Calculated properties

Formula, Symmetry, Method, K0 [GPa]
Ba2NF, R-3m, r2SCAN, 52